| compound | system | method | remark | mean cation Bader charge in cation layer 7 (counted from the face with the higher vacuum level) [e] | mean cation Bader charge in cation layer 8 (counted from the face with the higher vacuum level) [e] |
|---|---|---|---|---|---|
| a free-standing (011) film of 8 cation layers cut from monoclinic (P21/c) Hf0.5Zr0.5O2 | Hf and Zr in alternate planes, with 3 HCl taken up on each face per 38 Å² cell | r²SCAN+rVV10 | not checked against measurements; some molecules are loosely bound and turn easily; sensitive to the arrangement of H | 2.64 | 2.62 |